Calculations on interstitial As at the perfect 60° dislocation in Si (Fd-3m) (Burgers vector 1/2⟨110⟩, line along ⟨110⟩, glide plane (111), core structure: glide set, with a 5/7 ring and its core atoms paired along the line, one defect per 15.4 Å of line) with r²SCAN (remark: not checked against measurements) yield a Fermi level above the bulk VBM at which the defect in the bulk changes between charge states +3 and 0 of 0.16 eV and a Fermi level above the bulk VBM at which the defect in the bulk changes between charge states 0 and -1 of 0.51 eV.